DFT results

compound; symmetry; system; functional; result; expt.
SrSn2As2; R-3m, rhombohedral; -; r2SCAN+rVV10; "density ρ 5.73 g/cm³; decomposition energy ΔE_d (compound minus competing phases) -30 meV atom⁻¹; E_coh 3.65 eV atom⁻¹; total DOS at the Fermi energy 0.02 per eV per atom"; -
GdAgAu; Pnma, orthorhombic; -; DFT-r2SCAN; "density ρ 11.59 g/cm³; decomposition energy ΔE_d (compound minus competing phases) -16 meV atom⁻¹; E_coh 4.04 eV atom⁻¹; total DOS at the Fermi energy 0.56 per eV per atom"; -
Hf2ZrO6; P-31m, trigonal; -; r2SCAN+D4; density ρ 7.09 g/cm³; -
Co2Mn2O5(OH)3; Pm, monoclinic; -; DFT-r2SCAN; "density ρ 5.15 g/cm³; decomposition energy ΔE_d (compound minus competing phases) 38 meV atom⁻¹; E_coh 4.53 eV atom⁻¹"; -
chlorine nitrate (NO3Cl); P2_12_12_1, orthorhombic; -; r2SCAN+D4; "density ρ 2.05 g/cm³; decomposition energy ΔE_d (compound minus competing phases) 53 meV atom⁻¹"; -
MgAu2O4; I4_1, tetragonal; no spin; DFT-r2SCAN; "density ρ 9.61 g/cm³; E_coh 3.82 eV atom⁻¹"; -
CsInS2; I-4, tetragonal; -; DFT-PBE; "density ρ 3.93 g/cm³; decomposition energy ΔE_d (compound minus competing phases) 63 meV atom⁻¹; E_coh 3.21 eV atom⁻¹"; -
ordered CaSe0.25S0.75; Pm-3m, cubic; -; r2SCAN+rVV10; "density ρ 2.95 g/cm³; decomposition energy ΔE_d (compound minus competing phases) 13 meV atom⁻¹; E_coh 5.03 eV atom⁻¹"; -
elemental rubidium (Rb); Fm-3m, cubic; -; DFT-r2SCAN; "density ρ 1.49 g/cm³; decomposition energy ΔE_d (compound minus competing phases) 2 meV atom⁻¹; E_coh 0.75 eV atom⁻¹; total DOS at the Fermi energy 0.84 per eV per atom"; "Rb (Im-3m): cohesive energy = 82 kJ/mol, or 0.85 eV per atom (sublimation energy); Rb (bc cubic, Im-3m): density = 1.53 g/cm³ (293 K)"
Na4NH2(NH2); P1, triclinic; -; DFT-r2SCAN; "density ρ 1.61 g/cm³; E_coh 2.59 eV atom⁻¹"; -
Tl2HgSnS4; I-42m, tetragonal; -; DFT-r2SCAN; "density ρ 6.74 g/cm³; decomposition energy ΔE_d (compound minus competing phases) 10 meV atom⁻¹; E_coh 2.89 eV atom⁻¹"; density = 6.876 g/cm³ (tetragonal, calculated from X-ray cell)
CaZnSn; P6_3mc, hexagonal; -; DFT-r2SCAN; "density ρ 5.26 g/cm³; decomposition energy ΔE_d (compound minus competing phases) -59 meV atom⁻¹; E_coh 2.86 eV atom⁻¹; total DOS at the Fermi energy 0.09 per eV per atom"; -
CaGeF6; Fm-3m, cubic; -; DFT-r2SCAN; "density ρ 2.85 g/cm³; decomposition energy ΔE_d (compound minus competing phases) 7 meV atom⁻¹; E_coh 4.70 eV atom⁻¹"; -
Ti3Fe13Co4; I4/mcm, tetragonal; -; DFT-r2SCAN; "density ρ 7.15 g/cm³; decomposition energy ΔE_d (compound minus competing phases) 364 meV atom⁻¹; E_coh 4.51 eV atom⁻¹; total DOS at the Fermi energy 0.63 per eV per atom"; -
Ti2Be2Al; P4/mbm, tetragonal; -; DFT-PBE; "density ρ 3.56 g/cm³; decomposition energy ΔE_d (compound minus competing phases) 9 meV atom⁻¹; E_coh 4.56 eV atom⁻¹; total DOS at the Fermi energy 0.40 per eV per atom"; -
Au2Ti4N3; P-3m1, trigonal; -; DFT-r2SCAN; "density ρ 9.56 g/cm³; decomposition energy ΔE_d (compound minus competing phases) 31 meV atom⁻¹; E_coh 5.86 eV atom⁻¹; total DOS at the Fermi energy 0.56 per eV per atom"; -
CsSnCl5; P-1, triclinic; -; r2SCAN+rVV10; "density ρ 3.53 g/cm³; decomposition energy ΔE_d (compound minus competing phases) 0 meV atom⁻¹; E_coh 3.18 eV atom⁻¹"; -
KInSe2; R-3m, rhombohedral; -; DFT-r2SCAN; "density ρ 4.73 g/cm³; decomposition energy ΔE_d (compound minus competing phases) 56 meV atom⁻¹; E_coh 3.13 eV atom⁻¹"; -
sodium fluoride (NaF); Cmmm, orthorhombic; -; DFT-r2SCAN; "density ρ 2.75 g/cm³; E_coh 3.90 eV atom⁻¹"; NaF (Fm-3m): density = 2.828 g/cm³, cohesive energy = 760 kJ/mol (atomization energy of the solid, per formula unit)
Np2Pt3Si4; Cmcm, orthorhombic; -; DFT-r2SCAN; "density ρ 11.98 g/cm³; decomposition energy ΔE_d (compound minus competing phases) -16 meV atom⁻¹; E_coh 5.94 eV atom⁻¹; total DOS at the Fermi energy 0.44 per eV per atom"; -
Na3La3SnGe2; P-62m, hexagonal; -; DFT-r2SCAN; "density ρ 4.96 g/cm³; E_coh 3.48 eV atom⁻¹; total DOS at the Fermi energy 0.13 per eV per atom"; -
CsTbS2; I4/mcm, tetragonal; -; DFT-r2SCAN; density ρ 4.45 g/cm³; -
Al2SnSiSe6; P1, triclinic; -; r2SCAN+rVV10; "density ρ 4.18 g/cm³; decomposition energy ΔE_d (compound minus competing phases) 22 meV atom⁻¹; E_coh 3.93 eV atom⁻¹"; -
dimagnesium nickel tetrahydride (Mg2NiH4); I-42m, tetragonal; -; DFT-r2SCAN; "density ρ 2.68 g/cm³; decomposition energy ΔE_d (compound minus competing phases) 41 meV atom⁻¹; E_coh 2.74 eV atom⁻¹"; Mg2NiH4 (C2/c): density = 2.72 g/cm³
trilithium hexafluoroferrate (Li3FeF6); R-3, rhombohedral; -; r2SCAN+rVV10; "density ρ 3.11 g/cm³; E_coh 4.47 eV atom⁻¹"; -
defect chalcopyrite zinc aluminum selenide; -; -; DFT-PBE; "density ρ 4.16 g/cm³; decomposition energy ΔE_d (compound minus competing phases) -15 meV atom⁻¹; E_coh 3.47 eV atom⁻¹"; density = 4.37 g/cm³ (chalcopyrite type)
Pb2TiVO6; I4mm, tetragonal; -; r2SCAN+U; "density ρ 7.50 g/cm³; decomposition energy ΔE_d (compound minus competing phases) 2 meV atom⁻¹"; -
KPaO3; Fd-3m, cubic; -; DFT-r2SCAN; "density ρ 5.65 g/cm³; decomposition energy ΔE_d (compound minus competing phases) 61 meV atom⁻¹; E_coh 6.46 eV atom⁻¹"; -
LaMg2Ag; F-43m; -; DFT-r2SCAN; "density ρ 5.00 g/cm³; E_coh 2.75 eV atom⁻¹; total DOS at the Fermi energy 0.43 per eV per atom"; -
CuFeCl4; I-4, tetragonal; -; r2SCAN+U; "density ρ 2.86 g/cm³; decomposition energy ΔE_d (compound minus competing phases) 56 meV atom⁻¹"; -
YBe4AlO7; F-43m, cubic; -; DFT-PBE; "density ρ 4.07 g/cm³; decomposition energy ΔE_d (compound minus competing phases) 61 meV atom⁻¹; E_coh 6.31 eV atom⁻¹"; -
LiMnCoSb; F-43m, cubic; -; DFT-PBE; "density ρ 7.26 g/cm³; decomposition energy ΔE_d (compound minus competing phases) 119 meV atom⁻¹; E_coh 3.45 eV atom⁻¹; total DOS at the Fermi energy 0.28 per eV per atom"; -